crystal	space group	case	theory	result
monoclinic HfO2	-	Fe_i center, +2 charge state, spin-2, near-Ci geometry	PBEsol on HSE06 geometries	total spin population on the Fe atoms 3.41 electrons; total spin population on the Hf atoms -0.02 electrons; total spin population on the O atoms 0.61 electrons
rutile TiO2	P42/mnm	Fe on Ti's site, charge 0, spin 2, about D2h symmetry	DD-PBE0 on HSE06 geometries	total spin population on the Fe atoms 3.41 electrons; total spin population on the O atoms 0.48 electrons; total spin population on the Ti atoms 0.11 electrons